Calculated properties

r²SCAN run on Sc3MgPt2 (P-3m1, no. 164) finished: ρ = 8.05 g/cc, E_hull (compound itself excluded from the hull) = 46 meV per atom, energy of cohesion = 5.15 eV atom⁻¹, total density of states (TDOS) at EF = 0.60 per eV per atom